Computed values

Crystal; Space group; System; Functional; Ionization potential [eV]
InGaAs2; Pmc21; (010) surface, 14.4 Å film; r2SCAN; 5.0